First-principles data

1. Al solute at the Σ5(210)[001] STGB in bcc W, substitutional at the most open W site, one solute per 0.90 nm²: r2SCAN (remark: this method missed its lab check) segregation energy from a substitutional site in bulk W (negative if bound) -0.19 eV